Simulation summary

We ran r2SCAN meta-GGA on CaPd2GeAs (space group Fmm2) and found that its near-Fermi-level density of states (DOS, window half-width ≈ 0.4 eV) is 0.440 states/eV per atom and its frequency of the highest optical mode at Γ in the computed cell is 233.2 cm⁻¹.
When LiHfSe2 (space group P-3m1) is calculated with AM05+SOC, the near-Fermi-level density of states (DOS, window half-width ≈ 0.4 eV) is 0.375 states/eV per atom.
We ran r2SCAN meta-GGA on HfZr2Ni3 (space group P4/mmm) and found that its near-Fermi-level density of states (DOS, window half-width ≈ 0.4 eV) is 1.013 states/eV per atom and its frequency of the highest optical mode at Γ in the computed cell is 198.0 cm⁻¹.
We ran r2SCAN-L on TiV3C4 (space group Pm-3m) and found that its near-Fermi-level density of states (DOS, window half-width ≈ 0.4 eV) is 0.520 states/eV per atom and its excess enthalpy over a mechanical mixture of Fm-3m TiC and Fm-3m VC is 11.07 meV/atom.
We ran DFT-LDA on Ni3Sn-type Ni3In and found that its near-Fermi-level density of states (DOS, window half-width ≈ 0.4 eV) is 1.215 states/eV per atom, its electron spin polarization in an energy window around E_F is -9.65 % and its largest on-site spin moment is 0.101 Bohr magnetons.
We ran DFT (PBEsol) on Ag2CuAl (space group P4/mmm) and found that its near-Fermi-level density of states (DOS, window half-width ≈ 0.4 eV) is 0.291 states/eV per atom and its frequency of the highest optical mode at Γ in the computed cell is 271.5 cm⁻¹.
When CaF2-type PtAl2 is calculated with HSE06 hybrid DFT, the near-Fermi-level density of states (DOS, window half-width ≈ 0.4 eV) is 0.346 states/eV per atom.
We ran DFT (PBEsol) on SmAg2In (space group I4/mmm) and found that its near-Fermi-level density of states (DOS, window half-width ≈ 0.4 eV) is 2.306 states/eV per atom and its largest on-site spin moment is 5.432 Bohr magnetons.
When CaMgRh2N2 (space group P4/mmm) is calculated with DFT-LDA, the near-Fermi-level density of states (DOS, window half-width ≈ 0.4 eV) is 0.501 states/eV per atom and the frequency of the highest optical mode at Γ in the computed cell is 856.4 cm⁻¹.
We ran rev-vdW-DF2 on TaB2F8 (space group C2/m) (remark: doubtful: a missing or small moment may come from starting with too little spin, or none) and found that its near-Fermi-level density of states (DOS, window half-width ≈ 0.4 eV) is 0.584 states/eV per atom.
We ran optPBE-vdW on HfScAu8Zn2 (space group P-1) (at 4.5 GPa) and found that its near-Fermi-level density of states (DOS, window half-width ≈ 0.4 eV) is 0.349 states/eV per atom.
We ran WC on Ta2MnFeRu4 (space group I4/mmm) and found that its near-Fermi-level density of states (DOS, window half-width ≈ 0.4 eV) is 0.898 states/eV per atom, its electron spin polarization in an energy window around E_F is -10.00 % and its largest on-site spin moment is 3.233 Bohr magnetons.
When Nb4VCrC2N4 (space group Cm) (-1.5% biaxial strain in the (100) plane) is calculated with r2SCAN+SOC, the near-Fermi-level density of states (DOS, window half-width ≈ 0.4 eV) is 0.358 states/eV per atom, the E_strained − E_unstrained is 10.42 meV/atom and the average in-plane normal stress (+ tensile, − compressive) is -11.14 GPa.
We ran r2SCAN meta-GGA on Ir6Zn3ZrAl2 (space group Immm) (-1.5% biaxial strain in the (100) plane) and found that its near-Fermi-level density of states (DOS, window half-width ≈ 0.4 eV) is 0.215 states/eV per atom, its E_strained − E_unstrained is 8.912 meV/atom and its average in-plane normal stress (+ tensile, − compressive) is -7.014 GPa.
When RbKIn2PbSn (space group Imm2) is calculated with r2SCAN meta-GGA (remark: doubtful), the near-Fermi-level density of states (DOS, window half-width ≈ 0.4 eV) is 0.232 states/eV per atom.
We ran rev-vdW-DF2 on Pt4S3Se5 (space group P3m1) (+1% biaxial strain in the (0001) plane) and found that its near-Fermi-level density of states (DOS, window half-width ≈ 0.4 eV) is 0.239 states/eV per atom.
When MgZr2In (space group Cmmm) is calculated with r2SCAN+D3(BJ)+SOC, the near-Fermi-level density of states (DOS, window half-width ≈ 0.4 eV) is 0.780 states/eV per atom.
When HfZrGe2 (space group Pm) is calculated with TM, the near-Fermi-level density of states (DOS, window half-width ≈ 0.4 eV) is 0.370 states/eV per atom.
We ran r2SCAN meta-GGA on NaCl-type LaSe and found that its near-Fermi-level density of states (DOS, window half-width ≈ 0.4 eV) is 0.543 states/eV per atom, its isotropic shear modulus μ (Hill approximation) is 35.00 GPa, its polycrystalline Young's modulus (Hill) is 90.59 GPa, its elastic modulus C11 is 178.6 GPa, its elastic modulus C12 is 20.74 GPa and its elastic modulus C44 is 18.85 GPa.
When HfPt4Se9Te (space group P3m1) is calculated with rVV10, the near-Fermi-level density of states (DOS, window half-width ≈ 0.4 eV) is 0.297 states/eV per atom.
We ran WC on GaAl5N5P (space group P3m1) (+1% biaxial strain in the (0001) plane) and found that its near-Fermi-level density of states (DOS, window half-width ≈ 0.4 eV) is 0.081 states/eV per atom.
We ran HSE06 hybrid DFT on HfB (space group P21/m) and found that its near-Fermi-level density of states (DOS, window half-width ≈ 0.4 eV) is 0.348 states/eV per atom.
We ran optB88-vdW on Sc3WZn2 (space group P4/mmm) and found that its near-Fermi-level density of states (DOS, window half-width ≈ 0.4 eV) is 1.118 states/eV per atom.
We ran r2SCAN+SOC on Bi2Sn3P6 (space group R3m) (on the lattice of Bi2Sn3As6) and found that its near-Fermi-level density of states (DOS, window half-width ≈ 0.4 eV) is 0.243 states/eV per atom.
When Sc3YAl8 (space group P3m1) is calculated with HSE06 hybrid DFT, the near-Fermi-level density of states (DOS, window half-width ≈ 0.4 eV) is 0.467 states/eV per atom.
When TiW2N3 (space group P63mc) (on the lattice of TiNb2N3) is calculated with HSE12+SOC, the near-Fermi-level density of states (DOS, window half-width ≈ 0.4 eV) is 0.366 states/eV per atom.
When WTiSe3Te (space group P3m1) (-4.5% biaxial strain in the (0001) plane) is calculated with r2SCAN-L, the near-Fermi-level density of states (DOS, window half-width ≈ 0.4 eV) is 0.431 states/eV per atom.
When Ta2Mo2Se5Te3 (space group P3m1) is calculated with rVV10, the near-Fermi-level density of states (DOS, window half-width ≈ 0.4 eV) is 0.428 states/eV per atom, the electron spin polarization in an energy window around E_F is -1.14 % and the largest on-site spin moment is 0.172 Bohr magnetons.
When Hf5Ta3V4 (space group I4mm) is calculated with rVV10, the near-Fermi-level density of states (DOS, window half-width ≈ 0.4 eV) is 1.331 states/eV per atom.
We ran MGGAC on Sc6Bi2PS3 (space group C2/m) and found that its near-Fermi-level density of states (DOS, window half-width ≈ 0.4 eV) is 0.412 states/eV per atom.
We ran r2SCAN meta-GGA on Mn2Ni3Cu (space group P4/mmm) and found that its near-Fermi-level density of states (DOS, window half-width ≈ 0.4 eV) is 0.795 states/eV per atom, its isotropic shear modulus μ (Hill approximation) is 78.19 GPa, its polycrystalline Young's modulus (Hill) is 201.6 GPa, its frequency of the highest optical mode at Γ in the computed cell is 279.0 cm⁻¹, its largest on-site spin moment is 3.652 Bohr magnetons and its VRH Poisson's ratio is 0.289.
When Sc2Ni5RhB4 (space group Cmmm) is calculated with r2SCAN meta-GGA, the near-Fermi-level density of states (DOS, window half-width ≈ 0.4 eV) is 0.476 states/eV per atom and the frequency of the highest optical mode at Γ in the computed cell is 707.5 cm⁻¹.